{"formula": "Na2TeO3", "sg": "Pma2", "case": "+1.5% uniaxial strain along [100]", "xc": "DFT-PBE", "mh* (harmonic average over directions) [m_0]": 1.742}
{"formula": "LaMg4RbAs4", "sg": "P2/m", "xc": "MACE-MPA-0 (machine-learned potential)", "bulk modulus [GPa]": 48}